{"formula": "NiPS3", "sg": "C2/m, monoclinic", "xc": "PBE", "theoretical band gap [eV]": 0.7, "experimental value": "optical gap 1.6 eV (monoclinic)"}
{"formula": "ordered Nb0.5Ta0.5Si2", "sg": "Pmma, orthorhombic", "xc": "SevenNet-0 (machine-learned potential)", "lowest optical phonon at the zone centre (negative if imaginary) [cm⁻¹]": 50.49}
{"formula": "intermetallic Fe2PtNi", "sg": "Pmm2, orthorhombic", "xc": "PBEsol", "longest distance from Fe to its first shell of neighbours [Å]": 2.678}
{"formula": "tungsten cobalt silicide (WCoSi)", "sg": "Amm2, orthorhombic", "case": "+1.6% uniaxial strain along [010]", "xc": "PBE", "volume [Å³/atom]": 12}